First-principles data

## YZr5N6 (space group C2/m, monoclinic)
r2SCAN+rVV10 results
bulk modulus B_0: 251 GPa